First-principles data

* PtAl3 intermetallic in Pnma: HSE12s DOS near EF (about ±0.4 eV) 0.204 states/eV per atom